Simulation summary

ordered Ag2Si0.5Ge0.5Se0.5S2.5 in Cm by AM05 (remark: doubtful: it includes the strain energy of another functional's geometry) => excess enthalpy over a mechanical mixture of Cm Ag4SiGeSe6 and Cm Ag4SiGeS6 -5.952 meV/atom
RbBrCl2 in R-3m by DFT (LDA) => electron band mass 0.80 m_0
IrAl6Si2 in P-62m by rSCAN => density of states within about 0.2 eV of the Fermi energy 0.179 states/eV per atom
HfV3O8 in Immm by DFT-PBEsol => polycrystalline Poisson's ratio ν (Hill average) 0.301, longitudinal acoustic velocity (polycrystalline average) 7.864 km/s, transverse sound velocity v_t of the polycrystalline aggregate 4.199 km/s, Debye temperature (elastic) 641.5 K